formula; space group; functional; reflectance (450 nm) [%]; reflectance (550 nm) [%]; reflectance (633 nm) [%]; reflectance (650 nm) [%]
Ti3GeN2; P63/mmc; r2SCAN; 51; 64; 69; 70